At the GGA-PBEsol level, tetragonal PbTiO3 (P4mm) (-1.2% uniaxial strain along [100]) shows an energy relative to the unstrained cell of 0.567 meV/atom and a uniaxial stress, positive in tension of -1.272 GPa. At the r²SCAN level, TlZnCsF4 (I4mm, no. 107) (+3% [001] uniaxial strain, lateral dimensions fixed) shows an energy relative to the unstrained cell of 1.956 meV/atom and a uniaxial stress, positive in tension of 1.073 GPa. At the r²SCAN level, RbKAlF5 (Pmmm) (+3% shear strain between [010] and [100]) shows an energy relative to the unstrained cell of 0.727 meV/atom and a shear stress of 0.458 GPa. At the r²SCAN+D3(BJ) level, Sn2HfSe6 (R-3, no. 148) (+3.6% [11-20] uniaxial strain) shows an energy relative to the unstrained cell of 9.156 meV/atom and a uniaxial stress, positive in tension of 3.058 GPa. According to GGA-PBEsol, CdZn3SeTe3 (Amm2) (+0.5% biaxial strain in the (010) plane) has an energy relative to the unstrained cell of 0.398 meV/atom and a mean in-plane stress, positive in tension of 0.455 GPa. According to SG4, Hg5MgSe4Te2 (P3m1, no. 156) (+2% biaxial strain parallel to (0001)) has an energy relative to the unstrained cell of 5.624 meV/atom and a mean in-plane stress, positive in tension of 1.476 GPa. At the GGA-PBEsol level, NaCl-type SrS (+1.6% [111] uniaxial strain, lateral dimensions fixed) shows an energy relative to the unstrained cell of 1.796 meV/atom and a uniaxial stress, positive in tension of 1.394 GPa. At the WC level, VFeSb (F-43m) (+1% uniaxial strain along [001]) shows an energy relative to the unstrained cell of 1.100 meV/atom and a uniaxial stress, positive in tension of 2.344 GPa.